Simulation summary

When germanium on the nitrogen site in GaN (μ_tot(q = +4) = 1 μB, μ_tot(q = +3) = 2 μB, q = +4 in a metastable atomic configuration) is calculated with r2SCAN + one-dimensional multiphonon theory with HSE06 coupling (remark: it has rearranged away from the named sites; one charge is never the lowest (negative U); the same atoms are lower as another defect; the spin is unsure; a lower electronic state was found; one vibration describes it poorly; one charge would lose its carrier to a band; from an extrapolated curve; other routes probably dominate; depends on where the coupling is taken; such values missed their lab check badly, and real capture can be far faster), the direct nonradiative multiphonon electron capture cross section at T = 300 K, initial charge state +4 is 6.7e-18 cm².
When ε-ZrH2 (I4/mmm) (r2SCAN-optimized geometry) is calculated with r2SCAN + spin-orbit coupling + Boltzmann transport with a constant mean free path (remark: the same calculation in r2SCAN missed its lab check), the Hall carrier concentration n_H at 295 K (from the magnitude of the mean R_H) is 1.58 ×10²² cm⁻³ and the Hall-effect mobility at 295 K per nm of carrier mean free path is 2.00 cm²/Vs.